| Formula | Space group | Functional | Result |
|---|---|---|---|
| CaLaAsS | R3m | r²SCAN and r²SCAN+rVV10 | refractive indices for light polarised (across c) 2.907; refractive indices for light polarised (along c) 2.694 |
| delafossite CuCoO2 | R-3m | r²SCAN+U | strongest infrared line 618 cm-1; strongest infrared line's intensity 1155 km/mol; total infrared intensity 1395 km/mol; highest polar longitudinal frequency 766 cm-1 |